Simulation summary

According to DFT (r2SCAN), ordered Zr0.5Ti0.5Si (Pmc21) has a cell parameter a of 3.716 Å, a length of lattice vector b of 10.30 Å and a unit-cell edge length c of 6.798 Å.
According to DFT (PBE), ordered Ga0.25In0.75As (R3m) has a cell parameter a of 4.302 Å and a unit-cell edge length c of 42.16 Å.
According to DFT (PBEsol), N substituting for O (next to 4 Mg and 2 Zn) in Mg6CrZnO8 (P4/mmm) (1 in 16) has a cell parameter a of 4.223 Å, a unit-cell edge length c of 8.515 Å, a ⟨d⟩ from the doped site to its 6 NNs of 2.061 Å and a volume change per atom of -0.585 %.
According to DFT (PBE), CuPt-ordered In0.5Ga0.5Sb (R3m) has a cell parameter a of 4.534 Å and a unit-cell edge length c of 22.25 Å.
At the DFT (PBEsol) level, YLuO3 (P-3m1) shows a cell parameter a of 3.584 Å and a unit-cell edge length c of 11.42 Å.
At the DFT (PBE) level, P substituting for C in Si3C (P3m1) (11.1% P) shows a cell parameter a of 3.477 Å, a unit-cell edge length c of 5.897 Å, a ⟨d⟩ from the doped site to its 4 NNs of 2.359 Å and a volume change per atom of 3.813 %.
At the DFT (r2SCAN) level, the point defect Sb_{Se} (site 2 of 4) in ordered ZnS0.5Se0.5 (P3m1) (Sb doping level: 25%) shows a cell parameter a of 3.895 Å, a unit-cell edge length c of 26.29 Å, a ⟨d⟩ from the doped site to its 4 NNs of 2.622 Å and a volume change per atom of 2.187 %.
At the DFT (PBEsol) level, Fe2PtPd (Pmmm) shows a cell parameter a of 2.678 Å, a length of lattice vector b of 3.703 Å, a unit-cell edge length c of 5.371 Å, a ρ of 12.88 g cm⁻³, a mean nearest-neighbour distance of 2.647 Å and a closest atom–atom distance of 2.644 Å.
At the DFT (PBE) level, Ge5Si3 (P3m1) shows a cell parameter a of 3.985 Å and a unit-cell edge length c of 13.09 Å.
At the DFT (PBE) level, the point defect Al_{Si} (site 3 of 4) in SiO2 (P1) (1 in every 8 substituted) shows a cell parameter a of 4.977 Å, a length of lattice vector b of 7.190 Å, a unit-cell edge length c of 7.200 Å, a ⟨d⟩ from the doped site to its 4 NNs of 1.751 Å and a volume change per atom of 2.498 %.
At the DFT (PBEsol) level, fcc Ru shows a cell parameter a of 3.766 Å.
At the DFT (r2SCAN) level, cubic Laves phase CaAl2 shows a cell parameter a of 7.980 Å. In the lab, it shows a = 8.02 Å (C15 Laves).
At the DFT (PBE) level, bcc In shows a cell parameter a of 3.816 Å, a ρ of 6.863 g cm⁻³, a mean nearest-neighbour distance of 3.305 Å and an average distance from In to its 8 nearest neighbors of 3.305 Å. Measurements on In (distorted ccp, I4/mmm) find a density of 7.31 g/cm³.
At the DFT (r2SCAN) level, F substituting for O (site 3 of 4) in K6Si2O7 (P21/c) (1 in 14) shows a cell parameter a of 6.598 Å, a length of lattice vector b of 8.977 Å, a unit-cell edge length c of 10.87 Å, a d_avg (doped site to nearest atom) of 1.688 Å and a volume change per atom of 5.327 %.
According to DFT (PBE), rock-salt PbSe has a cell parameter a of 6.208 Å, a ρ of 7.944 g cm⁻³, a mean nearest-neighbour distance of 3.104 Å and a closest atom–atom distance of 3.104 Å. In the lab, it shows a = 6.15 Å (300 K) and a density of 8.15 g/cm³ (300 K).
According to DFT (PBE), Sn3GeSi2N8 (Pm) has a cell parameter a of 8.366 Å, a length of lattice vector b of 3.204 Å and a unit-cell edge length c of 8.430 Å.